Simulation summary

Calculations on InNb3O9 (P21) with DFT-r2SCAN yield a κL along the highest-κ direction at 300 K (r2SCAN, BTE) of 2.10 W m⁻¹ K⁻¹.

With DFT-r2SCAN, we obtain for N4SiSnZn2 (Pmn21) a κL along the highest-κ direction at 300 K (r2SCAN, BTE) of 42.03 W m⁻¹ K⁻¹.